Sn (101) contact to monolayer α-In2Se3 (tetrahedral In down) | r2SCAN+rVV10 with HSE06 band edges (remark: this method failed a lab check: a barrier's change between two contacts, against spectra) | electron barrier: 0.324 eV | hole barrier: 1.213 eV